Calculations on BaRh2Sn in P63/mmc (-3% biaxial strain in the (10-10) plane, other dimensions held) with HSE06 yield a theoretical band gap of 0.00 eV.